Relaxed structures from a DFT study of an As dangling bond (backed by two Ga and one As) near the interface of Al2O3 on As-terminated GaAs(001)

They can include metastable forms and reference structures, such as a clean host or a free molecule. Learned potentials proposed many of the starting structures, and made any amorphous part.

A reaction's end (Al56As56Ga48H6O79), relaxed in r2SCAN:
245
Lattice="11.3358 0 0 0 11.3358 0 -0.0883 -0.3394 31.3893" pbc="T T T"
H 9.041 2.536 0.059
As 10 3.726 0.164
As 3.75 3.559 0.297
As 1.145 6.539 0.298
As 7.507 7.303 0.302
As 0.87 0.368 0.402
As 6.655 0.551 0.527
As 10.287 10.039 0.592
H 0.116 5.506 0.689
As 4.882 10.169 0.727
Ga 8.5 5.357 1.532
Ga 2.788 5.291 1.705
Ga 0 2.439 1.754
Ga 5.464 2.416 1.789
Ga 0.034 8.104 1.816
Ga 5.901 8.213 1.882
Ga 2.784 10.968 1.885
Ga 8.449 11.042 2.021
As 7.056 3.908 3.025
As 4.267 6.763 3.078
As 1.4 3.877 3.195
As 9.866 6.703 3.16
As 4.113 1.102 3.327
As 9.917 1.152 3.293
As 1.448 9.476 3.273
As 7.163 9.558 3.448
Ga 5.661 5.32 4.509
Ga 8.442 2.58 4.609
Ga 11.291 5.291 4.585
Ga 2.881 8.073 4.646
Ga 0.002 10.972 4.634
Ga 2.754 2.536 4.722
Ga 8.548 8.068 4.733
Ga 5.627 11.008 4.685
As 7.066 1.114 6.039
As 4.254 3.948 6.026
As 1.41 6.681 6.022
As 1.378 1.052 6.087
As 9.877 3.927 6.058
As 7.043 6.679 6.052
As 4.226 9.554 6.068
As 9.949 9.553 6.072
Ga 8.488 10.991 7.446
Ga 5.645 2.516 7.455
Ga 11.282 2.473 7.471
Ga 2.823 5.312 7.478
Ga 8.465 5.308 7.494
Ga 0.026 8.125 7.458
Ga 5.653 8.141 7.465
Ga 2.811 10.973 7.494
As 4.243 1.082 8.869
As 9.883 1.058 8.896
As 1.389 3.882 8.875
As 7.052 3.895 8.903
As 4.228 6.745 8.891
As 9.906 6.739 8.866
As 1.403 9.537 8.894
As 7.074 9.567 8.866
Ga 2.814 2.476 10.301
Ga 8.464 2.475 10.316
Ga 5.65 5.337 10.303
Ga 11.298 5.303 10.285
Ga 2.814 8.144 10.329
Ga 8.49 8.145 10.291
Ga 11.299 10.941 10.293
Ga 5.67 11.009 10.286
As 1.393 1.021 11.675
As 4.231 3.93 11.701
As 9.844 3.935 11.713
As 1.384 6.694 11.714
As 7.087 6.729 11.728
As 9.87 9.548 11.735
As 4.243 9.6 11.689
As 7.085 1.055 11.751
Ga 11.252 2.435 13.01
Ga 5.686 2.553 13.102
Ga 11.26 8.071 13.113
Ga 5.683 8.206 13.077
Ga 2.833 10.993 13.138
Ga 2.8 5.299 13.161
Ga 8.448 5.319 13.24
Ga 8.489 10.965 13.212
As 1.355 3.756 14.431
As 9.949 1.078 14.537
As 4.257 1.177 14.479
As 4.286 6.801 14.495
As 1.379 9.48 14.456
As 7.032 9.529 14.614
As 7.033 3.879 14.678
As 9.902 6.716 14.667
Ga 11.223 5.021 15.902
Ga 2.828 8.166 15.918
Ga 0.109 10.962 15.899
Ga 5.656 11.123 15.902
Ga 2.794 2.482 15.984
Ga 5.483 5.299 16.019
Ga 8.529 2.417 16.076
Ga 8.531 8.212 16.123
As 1.914 6.051 17.005
As 9.574 10.134 17.14
As 3.7 10.187 17.151
As 1.848 0.6 17.389
As 3.696 4.33 17.432
As 7.032 1.014 17.538
As 10.121 3.575 17.496
As 7.039 6.676 17.499
H 5.935 2.101 17.706
H 1.428 6.28 18.422
Al 8.69 5.194 18.578
Al 10.029 9.827 19.409
Al 4.235 10.244 19.501
O 9.728 6.099 19.677
Al 6.386 7.374 19.722
O 10.894 8.314 19.951
O 5.06 8.713 20.016
O 5.302 0.273 20.09
O 8.175 4.321 20.139
O 8.399 10.116 20.113
O 2.231 7.482 20.223
O 2.566 10.297 20.169
Al 7.26 0.109 20.286
O 2.719 1.973 20.262
Al 1.47 0.555 20.405
O 5.465 3.233 20.415
Al 1.184 9.06 20.386
O 0.054 10.639 20.403
O 5.122 6.237 20.456
O 8.246 1.586 20.553
Al 4.434 1.778 20.575
O 0.249 1.948 20.598
O 0.344 4.617 20.608
Al 3.935 7.534 20.706
Al 7.233 3.052 20.803
O 2.831 4.67 20.796
Al 1.536 5.9 20.766
O 7.737 7.728 20.788
Al 1.523 3.254 20.928
Al 9.876 4.742 20.911
Al 9.585 7.406 20.907
Al 4.579 4.677 21.135
Al 9.974 1.646 21.278
Al 7.862 9.219 21.86
O 9.684 3.255 22.06
O 9.599 8.887 22.14
O 7.194 10.903 22.112
O 9.719 6.04 22.157
O 1.058 9.042 22.162
O 1.762 0.601 22.275
O 4.396 1.683 22.347
O 3.756 7.698 22.441
Al 10.927 10.107 22.381
O 10.135 0.388 22.488
O 1.315 6.357 22.488
O 6.999 2.89 22.579
O 1.468 3.429 22.872
O 4.821 4.497 22.855
O 4.132 10.226 22.935
Al 3.395 0.375 23.016
Al 2.061 7.898 23.013
O 6.67 8.507 23.163
Al 4.929 8.794 23.265
Al 8.556 3.047 23.41
Al 5.449 2.587 23.451
Al 1.331 1.785 23.557
Al 7.495 0.205 23.747
Al 1.302 5.047 23.678
Al 9.506 5.922 23.879
O 8.621 1.531 24.221
O 11.193 10.314 24.185
O 6.001 0.913 24.372
O 8.471 4.494 24.363
O 8.738 7.383 24.443
Al 10.031 0.393 24.523
O 2.732 1.132 24.484
O -0.049 1.786 24.596
Al 4.602 5.037 24.59
O 11.083 5.367 24.612
O 2.751 5.592 24.569
O 8.641 10.397 24.552
O 2.044 8.468 24.67
Al 6.728 7.65 24.821
O 4.914 8.227 24.937
O 5.049 3.325 24.971
O 6.272 5.921 25.024
Al 9.101 8.874 25.337
Al 0.763 9.504 25.401
Al 7.474 4.861 25.847
Al 3.473 8.993 25.802
O 4.231 10.588 25.932
Al 5.605 0.346 26.016
Al 2.843 0.541 26.168
O 7.563 8.497 26.263
O 10.707 8.74 26.294
Al -0.036 1.968 26.377
Al 10.807 5.141 26.428
Al 2.719 6.023 26.356
O 1.893 10.343 26.39
O 10.273 0.506 26.485
O 4.121 5.007 26.476
O 8.977 5.615 26.585
O 4.431 1.515 26.82
O 1.686 1.858 26.804
Al 4.783 3.385 26.753
O 10.62 3.482 26.911
O 1.113 5.63 26.931
O 6.962 0.004 26.964
O 6.577 3.853 27.044
O 3.144 7.671 26.958
Al 7.702 8.407 27.993
Al 11.078 8.697 28.118
Al 10.278 0.313 28.259
O 3.684 3.136 28.426
Al 8.812 5.629 28.359
Al 1.747 2.387 28.533
O 7.424 6.731 28.498
O 10.53 5.527 28.638
O 9.378 8.638 28.638
Al 6.878 0.118 28.695
Al 4.404 1.371 28.722
O 11.141 1.788 28.686
O 1.001 7.624 28.679
Al 2.919 7.714 28.748
O 0.162 10.358 28.658
O 8.567 3.951 28.836
O 6.17 1.897 28.904
Al 10.518 3.546 28.902
Al 6.822 3.556 28.899
Al 1.009 5.748 28.866
O 5.063 -0.274 28.956
O 8.769 0.033 29.131
O 2.617 0.893 29.071
O 1.027 3.902 29.096
O 2.852 5.906 29.07
O 7.067 9.515 29.226
O 5.562 4.935 29.28
O 4.793 7.798 29.272
O 2.883 9.422 29.384
Al 1.711 10.753 29.546
Al 3.854 4.505 29.596
Al 6.059 6.59 29.703
Al 4.699 9.541 29.745
Al 8.733 9.761 29.994
O 6.88 3.517 30.847
H 7.224 2.678 31.197
H 5.955 3.594 31.212

A reaction's end (Al56As56Ga48H6O79), relaxed in r2SCAN:
245
Lattice="11.3358 0 0 0 11.3358 0 -0.0883 -0.3394 31.3893" pbc="T T T"
As 9.702 3.418 0.049
As 3.583 3.545 0.255
As 1.098 6.531 0.281
As 7.527 7.237 0.333
As 0.861 0.348 0.385
H 0.038 5.465 0.508
As 10.254 10.011 0.567
As 4.857 10.083 0.736
As 6.493 0.551 1.056
Ga 8.574 5.225 1.432
Ga 11.208 2.442 1.637
Ga 2.67 5.266 1.712
Ga 5.297 2.692 1.761
Ga 11.329 8.052 1.817
Ga 5.897 8.111 1.894
Ga 2.74 10.949 1.883
Ga 8.557 10.885 2.206
As 7.055 3.915 3.021
As 9.842 6.623 3.143
As 4.222 6.7 3.075
As 1.325 3.802 3.174
As 4.133 1.087 3.285
As 9.948 1.135 3.337
As 1.421 9.436 3.266
As 7.127 9.444 3.511
Ga 5.643 5.288 4.519
Ga 8.404 2.532 4.609
Ga 11.275 5.241 4.585
Ga 2.853 8.03 4.639
Ga 2.732 2.497 4.699
Ga 0.009 10.931 4.663
Ga 5.609 10.97 4.705
Ga 8.553 7.965 4.76
As 4.23 3.907 6.02
As 1.388 6.639 6.024
As 1.383 1.018 6.1
As 7.048 1.073 6.052
As 9.847 3.889 6.058
As 7.019 6.626 6.083
As 4.197 9.514 6.068
As 9.935 9.502 6.075
Ga 11.268 2.442 7.467
Ga 5.622 2.483 7.459
Ga 2.807 5.277 7.479
Ga 8.45 5.261 7.516
Ga 0.014 8.086 7.466
Ga 5.638 8.113 7.473
Ga 2.803 10.938 7.51
Ga 8.479 10.946 7.451
As 9.874 1.024 8.895
As 4.233 1.05 8.882
As 1.373 3.851 8.878
As 7.033 3.854 8.915
As 4.214 6.713 8.893
As 9.893 6.705 8.876
As 1.39 9.502 8.902
As 7.061 9.537 8.876
Ga 2.802 2.45 10.307
Ga 8.457 2.442 10.32
Ga 5.639 5.311 10.31
Ga 11.29 5.276 10.293
Ga 2.806 8.114 10.335
Ga 8.481 8.118 10.3
Ga 11.291 10.913 10.299
Ga 5.665 10.984 10.298
As 1.384 0.997 11.682
As 4.22 3.907 11.707
As 9.834 3.909 11.716
As 1.375 6.67 11.722
As 7.077 6.705 11.735
As 9.861 9.525 11.743
As 4.234 9.574 11.695
As 7.08 1.031 11.76
Ga 11.248 2.417 13.015
Ga 5.683 2.537 13.107
Ga 11.257 8.052 13.12
Ga 5.679 8.187 13.085
Ga 2.829 10.972 13.145
Ga 2.795 5.28 13.169
Ga 8.444 5.299 13.245
Ga 8.487 10.947 13.222
As 1.35 3.74 14.438
As 9.947 1.066 14.545
As 4.255 1.161 14.482
As 4.282 6.786 14.503
As 1.376 9.463 14.466
As 7.03 9.513 14.62
As 7.029 3.864 14.685
As 9.9 6.699 14.671
Ga 11.224 5.009 15.912
Ga 2.828 8.154 15.929
Ga 0.107 10.951 15.905
Ga 5.657 11.111 15.907
Ga 2.795 2.47 15.986
Ga 5.483 5.288 16.026
Ga 8.53 2.411 16.083
Ga 8.532 8.2 16.126
As 1.917 6.037 17.015
As 9.57 10.125 17.141
As 3.701 10.181 17.158
As 1.849 0.594 17.392
As 3.699 4.314 17.436
As 7.037 1.007 17.541
As 10.114 3.575 17.509
As 7.039 6.68 17.503
H 5.94 2.095 17.709
H 1.431 6.262 18.434
Al 8.698 5.214 18.586
Al 10.046 9.851 19.411
Al 4.255 10.272 19.504
O 9.741 6.127 19.675
Al 6.406 7.406 19.723
O 10.914 8.34 19.954
O 5.084 8.747 20.021
O 5.319 0.303 20.091
O 8.421 10.15 20.122
O 8.189 4.356 20.153
O 2.252 7.514 20.217
O 2.589 10.328 20.173
Al 7.277 0.14 20.291
O 2.739 2.005 20.251
Al 1.489 0.586 20.396
O 5.487 3.264 20.416
O 5.138 6.272 20.446
Al 1.206 9.089 20.384
O 0.074 10.667 20.397
O 8.26 1.62 20.558
Al 4.453 1.81 20.569
O 0.269 1.979 20.596
O 0.363 4.649 20.603
Al 3.954 7.568 20.706
Al 7.25 3.086 20.817
O 2.852 4.705 20.783
Al 1.555 5.933 20.759
O 7.756 7.761 20.788
Al 1.546 3.289 20.917
Al 9.896 4.774 20.913
Al 9.604 7.436 20.907
Al 4.599 4.714 21.127
Al 9.994 1.678 21.277
Al 7.884 9.252 21.864
O 9.705 3.288 22.058
O 9.62 8.916 22.143
O 7.215 10.938 22.121
O 9.747 6.074 22.159
O 1.081 9.072 22.16
O 1.789 0.635 22.264
O 4.419 1.711 22.341
O 3.774 7.729 22.44
Al 10.949 10.134 22.378
O 10.156 0.415 22.483
O 1.332 6.388 22.483
O 7.017 2.928 22.595
O 4.851 4.557 22.843
O 1.508 3.47 22.858
O 4.161 10.256 22.936
Al 3.418 0.4 23.006
Al 2.079 7.926 23.017
O 6.692 8.539 23.168
Al 4.949 8.821 23.267
Al 8.582 3.086 23.414
Al 1.372 1.827 23.541
Al 5.461 2.613 23.454
Al 1.32 5.08 23.675
Al 7.525 0.244 23.754
Al 9.543 5.964 23.883
O 8.656 1.569 24.221
O 11.225 10.348 24.177
O 6.035 0.961 24.388
O 8.503 4.538 24.361
Al 10.075 0.434 24.507
O 2.76 1.153 24.475
O 8.767 7.417 24.458
O -0.02 1.857 24.556
Al 4.605 5.084 24.575
O 11.109 5.392 24.625
O 2.76 5.636 24.569
O 8.669 10.437 24.563
O 2.059 8.494 24.674
Al 6.743 7.693 24.827
O 4.951 3.347 24.942
O 4.928 8.261 24.94
O 6.292 5.96 25.012
Al 9.122 8.913 25.35
Al 0.783 9.54 25.405
Al 7.509 4.924 25.829
Al 3.487 9.039 25.81
Al 5.637 0.395 26.035
O 4.276 10.623 25.951
Al 2.879 0.578 26.165
Al 0.012 2.035 26.335
O 7.578 8.541 26.27
O 10.728 8.78 26.305
O 10.377 0.538 26.43
Al 2.729 6.07 26.358
O 1.94 10.374 26.372
O 4.141 5.068 26.473
Al 10.826 5.152 26.452
O 9.003 5.648 26.608
Al 4.729 3.416 26.718
O 4.454 1.55 26.833
O 1.729 1.914 26.778
O 10.626 3.498 26.937
O 6.559 3.875 26.949
O 1.13 5.656 26.95
O 6.966 0.11 27.028
O 3.164 7.713 26.967
Al 7.723 8.432 28.003
Al 11.096 8.706 28.137
Al 10.407 0.323 28.189
O 3.706 3.185 28.408
Al 8.841 5.677 28.39
Al 1.748 2.402 28.528
O 7.433 6.757 28.494
O 0.248 10.358 28.632
Al 4.428 1.435 28.743
O 11.233 1.796 28.682
Al 6.798 3.63 28.73
O 10.551 5.527 28.683
O 1.035 7.647 28.698
O 9.394 8.65 28.661
Al 6.934 0.231 28.768
Al 2.966 7.739 28.762
O 8.883 0.011 28.937
O 8.481 4.044 28.888
Al 1.04 5.77 28.89
O 6.18 2.016 28.969
Al 10.56 3.546 29.032
O 5.126 -0.175 29.062
O 2.651 0.92 29.052
O 1.069 3.926 29.128
O 2.894 5.933 29.079
O 7.053 9.524 29.228
O 5.616 4.912 29.336
O 4.847 7.799 29.282
O 2.983 9.455 29.372
Al 1.781 10.759 29.537
Al 3.877 4.522 29.611
Al 6.106 6.589 29.728
Al 4.831 9.559 29.708
Al 8.721 9.878 29.962
O 7.387 0.241 30.767
H 8.029 0.989 30.917
H 7.122 3.299 31.137
H 6.409 3.548 31.126

A reaction's end (Al56As56Ga48H6O79), relaxed in HSE06:
245
Lattice="11.3358 0 0 0 11.3358 0 -0.0883 -0.3394 31.3893" pbc="T T T"
As 9.877 3.658 0.116
As 3.677 3.562 0.285
As 1.205 6.613 0.275
As 7.536 7.358 0.293
As 0.857 0.402 0.383
H 0.137 5.538 0.454
As 10.322 10.041 0.548
As 4.836 10.157 0.754
As 6.525 0.578 0.941
Ga 8.644 5.391 1.443
Ga 11.247 2.522 1.689
Ga 2.742 5.317 1.707
Ga 0.063 8.093 1.823
Ga 5.34 2.642 1.892
Ga 5.907 8.188 1.887
Ga 2.739 11.018 1.89
Ga 8.577 10.955 2.071
As 7.096 4 3.014
As 4.257 6.766 3.082
As 1.367 3.886 3.189
As 9.871 6.734 3.172
As 4.082 1.14 3.349
As 9.937 1.181 3.3
As 1.437 9.509 3.281
As 7.148 9.563 3.458
Ga 5.67 5.349 4.523
Ga 8.422 2.6 4.596
Ga 11.291 5.313 4.589
Ga 2.878 8.095 4.644
Ga 2.715 2.572 4.744
Ga 0 11 4.656
Ga 5.619 11.044 4.699
Ga 8.552 8.086 4.752
As 7.063 1.142 6.048
As 4.25 3.974 6.031
As 1.408 6.705 6.028
As 1.368 1.075 6.116
As 9.867 3.944 6.054
As 7.04 6.705 6.072
As 4.22 9.577 6.071
As 9.944 9.579 6.089
Ga 5.636 2.541 7.464
Ga 11.266 2.5 7.486
Ga 2.821 5.337 7.488
Ga 8.464 5.324 7.504
Ga 0.025 8.145 7.468
Ga 5.65 8.169 7.479
Ga 2.81 10.994 7.509
Ga 8.483 11.016 7.46
As 4.242 1.104 8.883
As 9.876 1.082 8.914
As 1.385 3.906 8.885
As 7.048 3.914 8.915
As 4.226 6.77 8.904
As 9.907 6.757 8.877
As 1.401 9.557 8.908
As 7.071 9.592 8.882
Ga 2.81 2.498 10.313
Ga 8.458 2.497 10.335
Ga 11.298 5.324 10.301
Ga 5.649 5.359 10.315
Ga 2.811 8.165 10.346
Ga 8.49 8.164 10.301
Ga 5.668 11.032 10.304
Ga 11.297 10.962 10.306
As 1.392 1.042 11.689
As 4.23 3.949 11.714
As 9.842 3.957 11.729
As 1.385 6.713 11.732
As 7.09 6.747 11.74
As 4.239 9.622 11.706
As 9.868 9.568 11.748
As 7.084 1.073 11.771
Ga 11.251 2.454 13.024
Ga 5.685 2.573 13.119
Ga 11.258 8.09 13.126
Ga 5.687 8.227 13.086
Ga 2.804 5.317 13.179
Ga 2.831 11.016 13.158
Ga 8.49 10.982 13.232
Ga 8.446 5.338 13.259
As 1.358 3.773 14.447
As 4.256 1.197 14.501
As 4.296 6.819 14.504
As 1.379 9.498 14.471
As 9.953 1.095 14.556
As 7.034 9.544 14.632
As 7.036 3.891 14.698
As 9.902 6.737 14.684
Ga 11.222 5.04 15.914
Ga 2.832 8.179 15.919
Ga 0.107 10.973 15.92
Ga 5.659 11.138 15.917
Ga 2.792 2.499 16.005
Ga 5.489 5.316 16.03
Ga 8.534 2.429 16.1
Ga 8.534 8.23 16.143
As 1.926 6.068 16.998
As 3.69 10.207 17.154
As 9.547 10.179 17.152
As 1.857 0.604 17.407
As 3.691 4.361 17.438
As 10.137 3.584 17.512
As 7.053 6.677 17.511
As 7.034 1.024 17.559
H 5.938 2.111 17.732
H 1.462 6.337 18.41
Al 8.704 5.198 18.59
Al 10.03 9.83 19.415
Al 4.234 10.242 19.503
O 9.738 6.101 19.692
Al 6.388 7.373 19.731
O 10.894 8.32 19.945
O 5.053 8.705 20.006
O 5.302 0.27 20.092
O 8.188 4.324 20.145
O 8.398 10.115 20.113
O 2.228 7.469 20.238
O 2.564 10.287 20.168
Al 7.268 0.114 20.281
O 2.725 1.974 20.263
Al 1.477 0.555 20.403
O 5.476 3.23 20.418
Al 1.182 9.057 20.392
O 0.058 10.638 20.412
O 5.124 6.236 20.467
O 8.259 1.587 20.552
Al 4.44 1.777 20.575
O 0.258 1.947 20.602
O 0.357 4.617 20.621
Al 3.935 7.531 20.707
Al 7.248 3.052 20.801
O 2.842 4.664 20.812
Al 1.55 5.89 20.797
O 7.741 7.731 20.791
Al 1.531 3.25 20.94
Al 9.886 4.747 20.92
Al 9.589 7.409 20.915
Al 4.589 4.672 21.142
Al 9.983 1.65 21.279
Al 7.872 9.225 21.852
O 9.69 3.256 22.058
O 9.605 8.892 22.133
O 7.207 10.905 22.106
O 9.731 6.042 22.168
O 1.057 9.035 22.164
O 1.775 0.604 22.271
O 4.397 1.69 22.344
O 3.765 7.707 22.439
Al 10.932 10.113 22.373
O 10.142 0.392 22.487
O 1.331 6.354 22.51
O 7.011 2.891 22.572
O 1.475 3.429 22.881
O 4.836 4.483 22.859
O 4.138 10.229 22.93
Al 3.406 0.379 23.013
Al 2.074 7.901 23.011
O 6.679 8.514 23.159
Al 4.941 8.802 23.261
Al 5.458 2.599 23.435
Al 8.563 3.047 23.406
Al 1.337 1.782 23.551
Al 7.512 0.207 23.738
Al 1.314 5.044 23.699
Al 9.519 5.914 23.892
O 8.632 1.532 24.216
O 11.207 10.323 24.174
O 6.006 0.912 24.337
O 8.476 4.49 24.358
O 8.747 7.382 24.435
Al 10.043 0.395 24.515
O 2.733 1.128 24.478
O 8.66 10.399 24.541
O -0.039 1.783 24.591
Al 4.62 5.026 24.596
O 11.093 5.356 24.625
O 2.772 5.583 24.576
O 2.059 8.475 24.663
Al 6.744 7.648 24.808
O 4.933 8.234 24.929
O 5.08 3.319 24.97
O 6.284 5.921 25.018
Al 9.112 8.874 25.322
Al 0.775 9.511 25.385
Al 7.482 4.858 25.842
Al 3.485 8.984 25.787
O 4.216 10.587 25.91
Al 5.585 0.344 25.961
Al 2.836 0.535 26.161
O 7.582 8.489 26.254
O 10.721 8.746 26.271
Al -0.023 1.975 26.366
Al 2.749 6.013 26.363
O 1.89 10.34 26.392
O 10.29 0.517 26.49
O 4.146 4.995 26.466
Al 10.82 5.123 26.45
O 8.988 5.61 26.568
O 4.437 1.502 26.797
O 1.692 1.85 26.805
Al 4.812 3.379 26.753
O 6.954 -0.039 26.871
O 10.64 3.468 26.929
O 1.139 5.616 26.913
O 6.593 3.851 27.041
O 3.175 7.669 26.951
Al 7.723 8.39 27.98
Al 11.106 8.696 28.085
Al 10.307 0.327 28.259
Al 8.831 5.62 28.338
O 3.739 3.123 28.418
Al 1.728 2.365 28.538
O 7.447 6.726 28.498
Al 6.908 0.096 28.579
O 10.555 5.535 28.6
O 1.027 7.623 28.642
O 9.408 8.619 28.607
Al 4.429 1.362 28.69
O 11.18 1.782 28.716
Al 2.935 7.71 28.742
O 0.171 10.351 28.66
O 6.21 1.858 28.84
O 8.579 3.961 28.816
Al 1.038 5.74 28.82
Al 6.846 3.536 28.901
O 5.107 -0.28 28.967
Al 10.531 3.547 28.984
O 2.878 5.898 29.022
O 8.776 0.024 29.091
O 2.642 0.885 29.058
O 1.059 3.905 29.098
O 7.111 9.528 29.202
O 5.579 4.936 29.284
O 4.812 7.803 29.292
O 2.9 9.422 29.386
Al 1.724 10.753 29.544
Al 3.877 4.503 29.576
Al 6.084 6.583 29.71
Al 4.704 9.542 29.747
Al 8.79 9.739 29.937
O 6.93 3.453 30.781
H 6.732 0.483 30.866
H 7.724 3.033 31.23
H 6.098 3.401 31.287

A reaction's end (Al56As56Ga48H6O79), relaxed in HSE06:
245
Lattice="11.3358 0 0 0 11.3358 0 -0.0883 -0.3394 31.3893" pbc="T T T"
As 9.693 3.425 0.022
As 3.573 3.539 0.245
As 1.077 6.51 0.262
As 7.538 7.264 0.32
As 0.849 0.349 0.382
H 0.02 5.449 0.516
As 10.264 10.026 0.562
As 4.858 10.096 0.741
As 6.497 0.553 1.042
Ga 8.573 5.237 1.406
Ga 11.204 2.46 1.618
Ga 5.301 2.699 1.749
Ga 2.671 5.273 1.696
Ga 11.328 8.054 1.795
Ga 5.899 8.113 1.885
Ga 2.736 10.958 1.879
Ga 8.557 10.892 2.196
As 7.057 3.926 3.003
As 9.838 6.631 3.126
As 4.22 6.706 3.062
As 1.325 3.81 3.16
As 4.131 1.098 3.273
As 9.951 1.146 3.322
As 1.417 9.439 3.252
As 7.123 9.453 3.499
Ga 5.643 5.293 4.506
Ga 8.402 2.54 4.596
Ga 11.272 5.249 4.572
Ga 2.852 8.037 4.63
Ga 2.729 2.503 4.69
Ga 8.552 7.973 4.75
Ga 0.006 10.938 4.651
Ga 5.604 10.981 4.692
As 7.047 1.081 6.042
As 4.229 3.914 6.011
As 9.845 3.896 6.048
As 1.386 6.645 6.015
As 1.38 1.023 6.093
As 7.017 6.632 6.073
As 4.196 9.522 6.059
As 9.933 9.51 6.066
Ga 8.477 10.955 7.445
Ga 11.265 2.449 7.462
Ga 5.621 2.49 7.453
Ga 2.806 5.284 7.473
Ga 8.449 5.267 7.51
Ga 0.014 8.093 7.46
Ga 5.637 8.12 7.466
Ga 2.802 10.945 7.505
As 9.872 1.031 8.893
As 4.232 1.057 8.879
As 1.372 3.857 8.874
As 7.032 3.86 8.913
As 4.212 6.72 8.89
As 9.893 6.712 8.872
As 1.389 9.509 8.9
As 7.059 9.544 8.873
Ga 8.455 2.448 10.322
Ga 2.801 2.456 10.307
Ga 5.638 5.318 10.309
Ga 11.29 5.282 10.293
Ga 2.804 8.121 10.336
Ga 8.481 8.124 10.298
Ga 11.29 10.92 10.299
Ga 5.663 10.991 10.298
As 1.383 1.003 11.685
As 4.219 3.913 11.71
As 9.833 3.917 11.72
As 1.376 6.675 11.726
As 7.079 6.71 11.736
As 9.86 9.533 11.745
As 4.232 9.582 11.698
As 7.08 1.035 11.765
Ga 11.246 2.423 13.02
Ga 5.683 2.542 13.113
Ga 11.254 8.059 13.123
Ga 5.682 8.196 13.083
Ga 2.797 5.286 13.176
Ga 2.827 10.98 13.153
Ga 8.487 10.953 13.232
Ga 8.443 5.305 13.253
As 1.349 3.746 14.446
As 4.254 1.166 14.493
As 4.289 6.792 14.503
As 1.373 9.47 14.473
As 9.948 1.071 14.557
As 7.03 9.517 14.63
As 7.032 3.866 14.695
As 9.897 6.709 14.681
Ga 11.22 5.018 15.917
Ga 2.83 8.155 15.924
Ga 0.103 10.951 15.92
Ga 5.659 11.115 15.918
Ga 2.793 2.475 15.994
Ga 5.488 5.295 16.029
Ga 8.532 2.413 16.101
Ga 8.532 8.209 16.142
As 1.929 6.04 17.003
As 3.688 10.191 17.157
As 9.54 10.161 17.152
As 1.856 0.589 17.402
As 3.694 4.33 17.434
As 10.122 3.579 17.522
As 7.044 6.676 17.514
As 7.033 1.009 17.559
H 5.937 2.098 17.727
H 1.468 6.304 18.419
Al 8.7 5.211 18.598
Al 10.034 9.852 19.42
Al 4.241 10.267 19.505
O 9.736 6.125 19.692
Al 6.393 7.4 19.732
O 10.899 8.343 19.955
O 5.063 8.734 20.013
O 5.308 0.294 20.095
O 8.408 10.147 20.128
O 8.189 4.35 20.161
O 2.235 7.499 20.234
O 2.574 10.315 20.176
Al 7.273 0.141 20.292
O 2.735 1.999 20.265
Al 1.485 0.58 20.409
O 5.484 3.257 20.427
Al 1.19 9.083 20.395
O 0.066 10.662 20.411
O 5.126 6.266 20.458
O 8.259 1.616 20.565
Al 4.449 1.803 20.579
O 0.266 1.973 20.607
O 0.361 4.645 20.62
Al 3.94 7.561 20.71
Al 7.251 3.081 20.824
O 2.848 4.694 20.802
Al 1.554 5.919 20.792
O 7.744 7.762 20.794
Al 1.54 3.28 20.936
Al 9.892 4.774 20.925
Al 9.591 7.435 20.917
Al 4.595 4.705 21.138
Al 9.99 1.677 21.287
Al 7.876 9.255 21.864
O 9.697 3.285 22.062
O 9.609 8.915 22.143
O 7.212 10.937 22.123
O 9.741 6.073 22.172
O 1.066 9.061 22.167
O 1.789 0.634 22.273
O 4.42 1.704 22.349
O 3.769 7.732 22.443
Al 10.938 10.132 22.378
O 10.153 0.414 22.49
O 1.33 6.383 22.505
O 7.016 2.921 22.598
O 1.496 3.466 22.874
O 4.85 4.541 22.852
O 4.146 10.252 22.948
Al 3.416 0.4 23.014
Al 2.076 7.925 23.019
O 6.684 8.543 23.171
Al 4.943 8.823 23.273
Al 8.577 3.082 23.416
Al 1.368 1.821 23.549
Al 5.46 2.613 23.455
Al 1.312 5.074 23.695
Al 7.528 0.246 23.753
Al 9.537 5.957 23.896
O 8.657 1.567 24.221
O 11.217 10.342 24.176
O 6.04 0.956 24.394
O 8.491 4.533 24.36
Al 10.073 0.431 24.509
O 2.757 1.153 24.478
O 8.763 7.415 24.461
O -0.02 1.846 24.568
Al 4.603 5.074 24.582
O 11.101 5.384 24.64
O 2.76 5.624 24.576
O 8.668 10.44 24.564
O 2.057 8.492 24.673
Al 6.742 7.694 24.826
O 4.964 3.342 24.947
O 4.929 8.267 24.944
O 6.285 5.962 25.011
Al 9.122 8.913 25.342
Al 0.782 9.54 25.397
Al 7.496 4.922 25.825
Al 3.483 9.043 25.806
Al 5.636 0.394 26.04
O 4.273 10.625 25.955
Al 2.88 0.573 26.163
Al 0.013 2.023 26.346
O 7.583 8.543 26.265
O 10.73 8.779 26.297
O 10.374 0.533 26.436
Al 2.732 6.066 26.359
O 1.943 10.367 26.361
O 4.141 5.061 26.469
Al 10.822 5.146 26.475
O 8.991 5.634 26.599
Al 4.733 3.413 26.72
O 4.451 1.548 26.832
O 1.73 1.904 26.78
O 10.628 3.487 26.947
O 1.136 5.648 26.945
O 6.956 0.107 27.04
O 6.553 3.88 26.953
O 3.165 7.711 26.961
Al 7.729 8.436 27.996
Al 11.102 8.705 28.123
Al 10.406 0.32 28.191
O 3.707 3.184 28.402
Al 8.83 5.67 28.377
Al 1.754 2.399 28.523
O 7.434 6.763 28.488
O 10.55 5.522 28.638
O 9.404 8.643 28.649
O 0.247 10.353 28.629
Al 4.43 1.432 28.738
O 11.242 1.789 28.675
Al 6.785 3.633 28.733
O 1.034 7.643 28.687
Al 6.929 0.214 28.777
Al 2.96 7.739 28.753
O 8.89 0.011 28.949
O 8.464 4.052 28.891
Al 1.042 5.767 28.877
O 6.17 2.017 28.966
Al 10.572 3.54 29.012
O 5.12 -0.181 29.068
O 2.653 0.919 29.053
O 1.072 3.923 29.117
O 2.892 5.935 29.073
O 7.076 9.53 29.221
O 5.61 4.923 29.339
O 4.839 7.81 29.283
O 2.965 9.451 29.376
Al 1.773 10.765 29.536
Al 3.873 4.523 29.604
Al 6.104 6.602 29.721
Al 4.798 9.564 29.717
Al 8.744 9.861 29.943
O 7.36 0.268 30.766
H 8.006 1.006 30.904
H 7.115 3.312 31.137
H 6.398 3.559 31.123
